At the mBJ level, 15R-SiC (uniaxially strained by +0.8% along [1-100]) shows a hole mass (harmonic mean over directions) of 0.737 m_e. As measured, unstrained SiC (6H, P63mc) has a hole mass of 1 m_e (single overall value).